Q: What does r²SCAN+rVV10 give for Cl on Se's site beside Cl on Se's site across the layer in free-standing monolayer 2H-WSe2?
A: The thermodynamically stable charge state with the Fermi level at mid-gap is 0.00 e.

Q: What does r²SCAN+rVV10 give for a neighbouring pair of N_Te substitutions in the same Te sublayer of a free-standing 2H-MoTe$_2$ monolayer?
A: The thermodynamically stable charge state with the Fermi level at mid-gap is 0.00 e.

Q: What does HSE give for interstitial Mo inside the layer in free-standing monolayer MoSi2N4?
A: The thermodynamically stable charge state with the Fermi level at mid-gap is 0.00 e, the stable charge state, max. is 1 e and the lower limit of the stable charge-state range is 0.00 e.

Q: What does rev-vdW-DF2 give for OH2 on S's site in free-standing monolayer 2H-MoS2?
A: The thermodynamically stable charge state with the Fermi level at mid-gap is 0.00 e.